DFT results

Q: What does LAK give for cuprite (cuprous oxide) (+2.4% biaxial strain parallel to (111), zero out-of-plane strain)?
A: The computed lowest direct band-gap energy E_dir is 0.739 eV.
As measured, unstrained Cu2O (Pn-3m) has a band gap of 2.17 eV (0 K).

Q: What does PW91 give for 2H-zinc sulfide?
A: The computed band-gap energy is 2.34 eV.
In the lab, it shows a band gap of 3.91 eV (2H, 2 K, gap at Gamma).

Q: What does r²SCAN give for Ga3In2P5 [R3m]?
A: The cell volume per atom is 22.4 A^3/atom.

Q: What does GGA-PBEsol give for Ag3Pt [Cmmm]?
A: The crystal density is 13.31 g/cm^3, the mean distance to the closest neighbouring atom is 2.765 Å, the cell parameter a is 2.857 Å, the unit cell dimension b is 4.735 Å, the lattice parameter c is 9.570 Å and the avg. NN distance at the Pt site (14 neighbors) is 2.947 Å.

Q: What does PBEsol+D3 give for Ga2SeTe [P-6m2]?
A: The elastic tensor component C44 is 13.16 GPa.

Task: estimate the GGA-PBEsol result for lithium bismuthate [R-3] (in the LiNbO3 lattice).
Answer: frequency of the lowest Γ-point optical mode (negative values denote imaginary frequencies) 95.35 1/cm

Task: estimate the GGA-PBEsol result for AlCu2InO4 [C2/m] (+0.5% (001) biaxial strain).
Answer: m_e* 0.52 m0

Q: What does PET-OMat-S (machine-learned potential) give for As3BiMg6 [R-3m] (-1.5% (0001) biaxial strain)?
A: The cell volume per atom is 25.4 A^3/atom.